Calculated properties

We ran SevenNet-l3i5 (machine-learned potential) on Nb3Co3Ge2Si in P-62m, No. 189 and found that its formation energy is -0.52 eV per atom. We ran HSE06@PBE on the (11-20) facet of Ca2NBr in R-3m, No. 166 (film thickness 5.5 Å) and found that its calculated band gap is 1.49 eV. We ran DFT (PBE) on a two-dimensional structure of TaWSe4 and found that its work function is 5.30 eV. We ran DFT-LDA on the (100) facet of MgZn2Te3 in Imm2, No. 44 (film thickness 6.5 Å) and found that its electron affinity is 3.79 eV. We ran SevenNet-0+D3(BJ) (machine-learned potential) on the (101) facet of Bi2O2Se in I4/mmm, No. 139 (film thickness 3.7 Å) and found that its surface energy is 0.63 J/m². We ran vdW-DF-cx on a Pb substitutional on Sb (Pb_Sb) (next to 2 Se and 4 Te) in a sheet of ScBiSb2Se3Te3 (1-in-4 replacement) (remark: doubtful) and found that its work function is 5.76 eV. We ran HSE06@PBE on a sheet of PbBrI in R3m (1 layer) (remark: doubtful) and found that its electron affinity is 3.82 eV. When In substituting for Si in 3C-SiC in F-43m (1 in 27) is calculated with r2SCAN meta-GGA (remark: doubtful), the net spin moment of the cell is 1 μB. When Au5CuSn6 in R-3 is calculated with SevenNet-l3i5 (machine-learned potential), the elastic constant C44 is 15.70 GPa and the Poisson's ratio (Hill average) is 0.401. When a (001) slab of TaC (~11 Å thick, outermost Ta replaced by Ti) is calculated with BLYP, the density of states within about 0.2 eV of the Fermi level is 0.413 states/eV per atom. When As substituting for Se (site 2 of 3) in In3GaSe3S in P3m1 (1 in 12) is calculated with PBE+D3(BJ), the lattice constant a is 3.943 Å, the lattice constant c is 15.98 Å, the mean distance from the doped site to its 3 nearest neighbours is 2.462 Å and the change in volume per atom is -0.699 %. We ran DFT (PBEsol) on a (001) film of NiAl2 (about 12 Å thick ({001} on the underlying tetragonal axes)) and found that its work function is 4.13 eV. We ran r²SCAN+rVV10 on the neutral Y vacancy (V_Y) in YCI in C2/m, No. 12 (24-atom supercell) and found that its density of states within about 0.4 eV of the Fermi level is 0.193 states/eV per atom. We ran DFT (PBE) on CdHfCl6 in R3, No. 146 and found that its mean electron effective mass is 1.42 electron masses. We ran r2SCAN meta-GGA on the (11-20) surface of HgZnTe2 in R3m (11.1 Å film) and found that its surface energy is 0.19 J/m². When ordered InP0.5As0.5 in P-4m2, No. 115 is calculated with DFT (PBEsol), the lattice constant a is 4.232 Å and the lattice constant c is 5.980 Å. When TaAl in R-3m, No. 166 is calculated with PET-OMat-S (machine-learned potential), the formation energy is -0.07 eV per atom. In the lab, TaAl (phase not stated) shows a formation enthalpy of -19.2 kcal/mol, or -0.416 eV/atom (298 K). We ran PET-OMAD-S (machine-learned potential) on InAl6 in C2/m, No. 12 and found that its volume is 17.6 Å³ per atom. When a Sn substitutional on Al (Sn_Al) in tetragonal γ-LiAlO2 (1-in-8 replacement) is calculated with WC, the net spin moment of the cell is 0.926 μB and the largest spin moment on one atom is 0.258 μB. When the (100) facet of Fe2Co in Fmmm, No. 69 (film thickness 7.0 Å) is calculated with DFT (PBEsol), the density of states within about 0.2 eV of the Fermi level is 1.029 states/eV per atom, the spin polarisation near the Fermi level is -62.63 % and the largest spin moment on one atom is 2.902 μB. We ran HSE06@PBE on the (10-10) surface of wurtzite ZnSe in P63mc (10.3 Å film) and found that its calculated smallest direct gap is 2.767 eV. Experimentally, bulk ZnSe (wurtzite, P63mc) has a band gap of 2.8 eV (300 K, direct). We ran optB88-vdW on Ta4Pt4S11ClSe4 in P3m1, No. 156 and found that its density of states within about 0.4 eV of the Fermi level is 0.441 states/eV per atom. We ran DFT-LDA on the (11-20) facet of LiBC in P63/mmc, No. 194 (film thickness 5.5 Å) and found that its electron affinity is 3.68 eV. We ran DFT (PBE) on BaSrPb2S4O16 in Pm, No. 6 and found that its density is 5.006 g/cm³, its mean distance to the nearest neighbour is 1.678 Å, its lattice constant a is 7.124 Å, its lattice constant b is 5.524 Å, its lattice constant c is 8.628 Å and its β of the conventional cell is 90.84 °. We ran DFT-LDA on Au3AsS3 in R3c and found that its calculated band gap is 1.09 eV. We ran HSE06@PBE on the (10-10) facet of In3Al3SbP2As3 in P31m, No. 157 (film thickness 6.2 Å) and found that its ionization potential is 5.66 eV. We ran RPBE on RbZnBr3 in P63/mmc and found that its formation energy is -1.50 eV per atom. We ran PBE+D3(BJ) on ordered InSe0.5S0.5 in P-6m2, No. 187 and found that its elastic constant C13 is 14.99 GPa, its elastic constant C33 is 37.06 GPa and its elastic constant C44 is 11.16 GPa. We ran r²SCAN+SOC on ordered Hf0.25Ti0.75N in Cmmm, No. 65 and found that its density of states within about 0.4 eV of the Fermi level is 0.410 states/eV per atom. When a neutral N interstitial in HfNbCN in P-6m2 (32-atom cell, from the pure elements) is calculated with PET-OMat-S (machine-learned potential), the formation energy is 2.73 eV. When the (10-10) surface of TiTaN2 in P-3m1 (10.2 Å film) is calculated with r²SCAN+SOC (remark: doubtful: it includes the strain energy of another functional's geometry), the surface energy is 2.02 J/m². We ran DFT (PBEsol) on the (11-20) facet of CdMgSTe in P3m1, No. 156 (film thickness 8.6 Å) and found that its mean distance to the nearest neighbour is 2.509 Å, its distance between the film's outermost nuclei is 7.426 Å and its shortest distance between two atoms is 2.368 Å.